- AlCl3 adsorbed on Al-terminated RuAl(100) precovered with 2.5 Me-amd per nm², 1.61 nm² cell, Me-amd: N,N'-dimethylacetamidinate: rev-vdW-DF2 (remark: the layer rearranges into a higher form than its reference, and a lower one may exist) smallest bond length between Al of the adsorbate and Ru of the surface 2.46 angstrom, shortest Al-Al bond length at the adsorbate/surface interface 2.75 angstrom, smallest bond length between Cl of the adsorbate and Al of the surface 2.42 angstrom, longest Al-Cl bond length in the adsorbate 2.33 angstrom